crystal	space group	case	method	remark	number of unpaired electrons in the 0 charge state	number of unpaired electrons in the -1 charge state	number of unpaired electrons in the -2 charge state	local magnetic moment on the Cu atom in charge state 0, within its PAW sphere [Bohr magnetons]	local magnetic moment on the Cu atom in charge state -1, within its PAW sphere [Bohr magnetons]
ordered Ga₀.₈₇₅Al₀.₁₂₅As	#216	copper on the gallium site, alloy with ordered site occupancy, 4a crystallographic site with 4 adjacent arsenic atoms, 2.46 Å away on average	r²SCAN	the spin is unsure	2	1	0.0	0.28	0.18